First-principles data

| formula | space group | case | method | remark | result |
|---|---|---|---|---|---|
| orthorhombic TiPt4Si3 | Cmm2 | - | PET-OMat-S (machine-learned potential) | doubtful: the cells may differ in a second way, such as a distortion that only some of them made, so their differences needn't come from the stated change | volume 15.3 Å³/atom |
| orthorhombic RhNi3La2Ge4 | C222 | As replacing Ge (As_{Ge}) (site 1 of 3), on 1 of 12 sublattice sites | GAM | - | electronic DOS in a window of about ±0.4 eV centered on the Fermi energy 0.683 states/eV per atom |
| orthorhombic tungsten phosphide | - | Br replacing P (Br_{P}), on 1 of 16 sublattice sites | PBEsol | - | substitutional energy 3.83 eV |
| cubic ordered In0.125Ga0.75Al0.125N | F-43m | neutral Cu at an interstitial site (Cu_{i}), calculated in a cell of 32 atoms | BEEF-vdW | doubtful | cell spin magnetic moment 0.207 μ_B; largest atomic spin magnetic moment 0.014 μ_B |
| Sr4Ag | Fdd2 | (110) surface, 10.4 Å film | r2SCAN | - | E_vac − EF 2.57 eV |
| triclinic ordered In0.5Al0.5P0.25Sb0.75 | P1 | Te replacing Sb (Te_{Sb}) (site 1 of 3), on 1 of 12 sublattice sites | optB86b-vdW | doubtful: it includes the strain energy of another functional's geometry | substitutional energy 0.18 eV |
| rhombohedral TiTlCs2Cl6 | R-3 | neutral Tl self-interstitial (Tl_{i}), 30-atom host supercell, chemical potentials taken from the elemental phases | r2SCAN | doubtful | formation energy 1.11 eV |
| tetragonal Au8Ti | I4/mmm | Cu replacing Au (Cu_{Au}) (next to 11 Au and 1 Ti), on 1 of 24 sublattice sites | HISS | - | electronic DOS in a window of about ±0.4 eV centered on the Fermi energy 0.399 states/eV per atom |
| Fe2Ga8AlIn | I4/m | - | r2SCAN | - | volume 16.7 Å³/atom |
| Al12Si | Im-3 | (001) surface, 7.6 Å film | r²SCAN+D3(BJ) | - | E_vac − EF 4.11 eV |
| orthorhombic ordered Sr0.5Ca0.5Ga2O4 | Imm2 | neutral Sr self-interstitial (Sr_{i}), calculated in a cell of 28 atoms | LDA | - | theoretical max. energy gap near EF 2.446 eV; theoretical energy separation between the highest filled and lowest empty states 2.446 eV |
| orthorhombic KCNS (010) surface | - | 9.9 Å thin film | r2SCAN | - | CBM depth below vacuum 1.48 eV |
| monoclinic ordered Sn0.4375Ge0.125Si0.4375 | P2 | neutral Sn-on-Ge antisite (Sn_{Ge}), 32-atom host supercell, chemical potentials taken from the elemental phases | rev-vdW-DF2 | doubtful: it includes the strain energy of another functional's geometry | formation energy 0.16 eV |
| triclinic Y5SiSe5 | P-1 | neutral Y vacancy (V_{Y}) (site 3 of 3), calculated in a cell of 33 atoms | r2SCAN | doubtful: the average over energy may be far from the value at the Fermi level itself, and can even change the other way | electronic DOS in a window of about ±0.4 eV centered on the Fermi energy 0.110 states/eV per atom |
| monoclinic ordered LiYI2.5Br1.5 | Cm | - | LDA | doubtful | electron effective mass m* 0.98 m_e |
| rhombohedral Ta5TiC3 | R3 | - | LDA | - | electronic DOS in a window of about ±0.4 eV centered on the Fermi energy 0.524 states/eV per atom |
| Cu3Sn | - | (0001) film, about 8 Å thick, with Sb for the outermost Sn | LDA | - | E_vac − EF 4.68 eV |
| rhombohedral PdPtCo3 (11-20) surface | R3m | 5.3 Å thin film | PBEsol | - | E_vac − EF 4.73 eV |
| monoclinic ordered Hg0.4Zn0.5Cd0.1S0.6Te0.4 | Cm | - | SevenNet-0 (machine-learned potential) | - | volume 27.0 Å³/atom |
| rhombohedral Sn4AuNi2 | R-3m | Pd replacing Au (Pd_{Au}), on 1 of 4 sublattice sites | r2SCAN | - | unit-cell edge length a 4.214 angstrom; lattice parameter c 26.67 angstrom; ⟨d⟩ from the doped site to its 8 NNs 2.753 angstrom; ΔV/V (per-atom volumes) -0.823 % |
| monoclinic AlMg5Ca6 | C2/m | Mn replacing Mg (Mn_{Mg}) (site 1 of 3), on 1 of 10 sublattice sites | HISS | - | electronic DOS in a window of about ±0.4 eV centered on the Fermi energy 0.542 states/eV per atom; electron spin polarization in an energy window around EF -0.63 %; cell spin magnetic moment 4.61 μ_B; largest atomic spin magnetic moment 4.968 μ_B |
| monoclinic Al3B5N5P3 | Cm | two-dimensional structure, layer number N = 1 | LDA | - | theoretical band gap Eg 0.78 eV |
| monoclinic HgCsFCl2 (010) surface | P21/m | 6.7 Å thin film | HSE06 | doubtful: the cells may differ in a second way, such as a distortion that only some of them made, so their differences needn't come from the stated change | VBM depth below vacuum 7.03 eV |
| In3SbS6 | P21/m | - | PBEsol | without LO-TO splitting | maximum zone-center phonon frequency (no LO-TO splitting) 340 cm-1 |